Calculations on LaCsTeBr2 (Cmcm) with r2SCAN+rVV10 yield an effective mass of holes in the b direction of 8.0 m_e, a hole mass along the a-axis of 14 m_e and a m_h* (∥ c) of 16 m_e.
Calculations on MnFe5(PO4)6 (P1) with r2SCAN+U yield an effective mass of holes in a direction inclined at 9° to [1−1−1] of 8.1 m_e, a m_h* (8° from a) of 20 m_e and an effective mass of holes in a direction inclined at 3° to [01−1] of 49 m_e.
Calculations on CaSrSi (Pnma) with r²SCAN yield a hole mass along the a-axis of 0.47 m_e, an effective mass of holes in the b direction of 0.71 m_e and a m_h* (∥ c) of 4.8 m_e.
With r²SCAN, we obtain for IrAgKF6 (P312) a valence-band hole effective mass within the ab plane of 35 m_e.